DFT results

r²SCAN gives LaRh2IrGa4 in R-3m, #166 a volume-specific absorption cross-section σ_abs/V of a small sphere in H₂O (400–700 nm) of 17 μm²/μm³ and a volume-specific absorption cross-section σ_abs/V of a small sphere in H₂O (700–1350 nm) of 6.6 μm²/μm³.
r²SCAN gives KGdCuS3 in Cmcm a shortest Cu–S bond length of 2.28 Å, a shortest Gd–S bond length of 2.75 Å and a shortest K–S bond length of 3.28 Å.
r²SCAN gives Zr3Pt4Zn2 in C2/m a CIELAB lightness L* of 75, a CIELAB red-green coordinate a* of 2, a CIE 1976 b* coordinate of 6 and a CIELAB chroma C* of 6.
r2SCAN+U gives CrTa2O6 in P2_1/c, #14 a K0 of 170 GPa.
r2SCAN+rVV10 predicts that Ag(C4H4N2)(NO2) in C2/c, #15 has a modulus of rigidity (G) of 6.2 GPa, a tensile modulus of 17.1 GPa, a transverse contraction ratio of 0.38, a crystallographic density Dx of 2.72 g cm⁻³, a bulk modulus of elasticity of 20.7 GPa and a universal elastic anisotropy index of 4.7.
r2SCAN+rVV10 predicts that C19H14F2O5 in P-1 has an average Bader volume of C of 9.2 Å³, an average Bader volume of H of 6.4 Å³, an average Bader volume of O of 15.1 Å³ and an average Bader volume of F of 14.8 Å³.
r2SCAN+rVV10 gives PdS2Cl6 in P-1, #2 a principal EFG component Vzz at the S site of -29.7 ×10²¹ V/m², a η of the EFG at S of 0.39, a magnitude of e²qQ/h at the S site of 49.8 MHz and a highest zero-field quadrupole resonance frequency of the S nuclei of 25.5 MHz.
r²SCAN gives Ti4VSi3 in I4/mcm, #140 a N_3d(EF) of Ti in states/(eV·Ti atom) of 0.85, a N_3d(EF) of V in states/(eV·V atom) of 1.19 and a N_3p(EF) of Si in states/(eV·Si atom) of 0.095.
r2SCAN+rVV10 gives calcium bismuthide (Ca3Bi2) in R-3c, #167 a conduction-band effective mass parallel to the ab plane of 0.22 mₑ and an electron effective mass along c of 0.13 mₑ.
r²SCAN gives SrSnV2O8 in P-3m1, #164 a V/N of 15.4 Å3/atom.
r²SCAN predicts that NiRh3Al4 in P4/mmm, #123 has a CIELAB lightness L* of 73, a CIELAB red-green coordinate a* of 2, a CIE 1976 b* coordinate of 4 and a CIELAB chroma C* of 5.
r²SCAN predicts that Ca2Ru2C3 in P2_1/c, #14 has an ε2^inter(0.5 eV) of 30, an ε2^inter(0.75 eV) of 22, an ε2^inter(1 eV) of 14, an ε2^inter(1.25 eV) of 13, an ε2^inter(1.5 eV) of 15 and an ε2^inter(2 eV) of 17.